Formula  Case  Functional  Remark  Initial-state part of the C 1s shift (relative to C bonded to 3 H and C in gaseous Hf(MeCp)2Me(OMe)) [eV]
hydroxylated monoclinic HfO2(-111), with 2.3 terminal OH and 2.3 bridging OH per nm²  C atom (in C13H17Hf; bonded to 3 H and C; one of 2 alike) of the adsorbed product of the step O-H* + Hf(MeCp)2Me(OMe) → O-Hf(MeCp)2Me* + MeOH, coverage 0.76 per nm²  r2SCAN ΔSCF on r2SCAN+rVV10 geometries  not checked against measurements; the product may have lower forms  0.50